First-principles data

Within r2SCAN+rVV10, Al₁₇O₂₁N₃ in Cm, monoclinic is found to have a formation enthalpy of -3.06 eV per atom. Ba₃ScPt₂Zn₂O₃ in P4/mmm, tetragonal was studied in r2SCAN, where its formation enthalpy equals -1.96 eV per atom.